Simulation summary

## TaTiO4 (Cmmm)
GGA-PBE results
total magnetic moment per atom: 0.12 μB per atom

## L12 Fe3Pt (Pm-3m)
GGA-PBE results
total magnetic moment per atom: 2.02 μB per atom
observed: saturation moment per atom 2.24 μB (Cu3Au type, 0 K, ordered state)

## Gd2AuSn4 (P-4m2)
PW91 results
total magnetic moment per atom: 2.04 μB per atom

## FeCoSn2 (P2/m)
GGA-PBE results
total magnetic moment per atom: 0.39 μB per atom

## La2FeScO6 (R-3), +3% uniaxial strain along [0001]
LDA (VWN) results
total magnetic moment per atom: 0.50 μB per atom

## Ge2VO4 (P4_2/mbc)
r²SCAN results
total magnetic moment per atom: 0.00 μB per atom

## RbNiZrF7 (Cmcm)
r²SCAN results
total magnetic moment per atom: 0.20 μB per atom

## CaFeOS (Cmc2_1), -1.5% (001) biaxial strain
HSE06 results
total magnetic moment per atom: 0.00 μB per atom

## Ni2PtPd (C2/m)
WC results
total magnetic moment per atom: 0.51 μB per atom

## RuCo5 (P-3m1)
GGA-PBE results
total magnetic moment per atom: 1.32 μB per atom

## L11 NiCu, +2% (0001) biaxial strain
GGA-PBEsol results
remark: doubtful
total magnetic moment per atom: 0.05 μB per atom

## Mo3FeN4 (P2/m), -3% uniaxial deformation along [010]
RPBE results
total magnetic moment per atom: 0.39 μB per atom

## Sr2MnPt2O7 (P-42_1m)
r²SCAN results
total magnetic moment per atom: 0.25 μB per atom

## MoVS4 (P-6m2), (0001) biaxial strain, ε∥ = -2.4%, ε⊥ = 0
PBE+D3(BJ) results
total magnetic moment per atom: 0.10 μB per atom

## TiV2NbO8 (Cmmm), (100) biaxial strain, ε∥ = +2.4%, ε⊥ = 0
HSE06 results
total magnetic moment per atom: 0.25 μB per atom

## MoReS4 (P-6m2)
r²SCAN results
total magnetic moment per atom: 0.16 μB per atom